According to PET-OMAD-S (machine-learned potential), a nanosheet of BiSbSe3 (-2% uniaxial strain along a shortest lattice vector) has an energy relative to the unstrained cell of 1.698 meV/atom and a uniaxial stress, positive in tension of -0.985 N/m. According to non-SCC DFTB (tight binding), C2Si [No. 164] (+0.5% biaxial strain in the (0001) plane) has an energy relative to the unstrained cell of 0.841 meV/atom and a mean in-plane stress, positive in tension of 2.856 GPa. According to Buckingham (force field), brookite O2Ti (+1% biaxial strain in the (001) plane) has an energy relative to the unstrained cell of 1.910 meV/atom and a mean in-plane stress, positive in tension of 2.875 GPa. According to DFT-PBE, LuSi2NbO8 [I-4m2] (+2.4% biaxial strain in the (100) plane) has an energy relative to the unstrained cell of 18.25 meV/atom and a mean in-plane stress, positive in tension of 10.38 GPa. At the Tersoff (force field) level, GeSi9 [I-4] (-1.6% biaxial strain in the (001) plane) shows an energy relative to the unstrained cell of 4.662 meV/atom and a mean in-plane stress, positive in tension of -2.311 GPa. At the DFT-PBEsol level, Ga2AlN3 [P3m1] (-0.8% biaxial strain in the (10-10) plane) shows an energy relative to the unstrained cell of 1.827 meV/atom and a mean in-plane stress, positive in tension of -3.193 GPa. At the DFT-PBE level, AsNbO5 [No. 129] (+2% uniaxial strain along [110]) shows an energy relative to the unstrained cell of 2.181 meV/atom and a uniaxial stress, positive in tension of 2.694 GPa. According to DFT (LDA), Al8P4Sb3As [R3m] (-1.5% biaxial strain in the (0001) plane) (remark: doubtful: it includes the strain energy of another functional's geometry) has an energy relative to the unstrained cell of -0.329 meV/atom.